When arsenic incorporated on the sulfur sublattice (As$_{S}$) in Ag$_3$PS$_4$ (Pmn2$_1$) (4b site (0.22, 0.66, 0.57), under growth conditions most favorable to the defect) is calculated with r2SCAN with HSE06 band edges (remark: further charges may be stable), the formation energy (charge 0, Fermi level at VBM) is 0.95 eV and the formation energy (charge -1, Fermi level at VBM) is 2.08 eV.

When beryllium incorporated on the boron sublattice (Be$_{B}$) in BaSbO(BO$_3$) (Pnma) (optimal growth conditions for forming the defect) is calculated with r2SCAN with HSE06 band edges, the formation energy (charge +1, Fermi level at VBM) is 0.60 eV, the formation energy (charge 0, Fermi level at VBM) is 1.66 eV and the formation energy (charge -1, Fermi level at VBM) is 3.25 eV.

When an interstitial hydrogen atom (H$_{i}$) in Ag$_2$MgSiS$_4$ (I-4) (optimal growth conditions for forming the defect) is calculated with r2SCAN with HSE06 band edges, the formation energy (charge +1, Fermi level at VBM) is 0.22 eV and the formation energy (charge -1, Fermi level at VBM) is 3.82 eV.

We ran r2SCAN with HSE06 band edges on an interstitial hydrogen atom (H$_{i}$) in ordered ZnSiAs$_{1.5}$P$_{0.5}$ (C2) (optimal growth conditions for forming the defect) and found that its formation energy (charge +1, Fermi level at VBM) is 0.96 eV and its formation energy (charge -1, Fermi level at VBM) is 2.84 eV.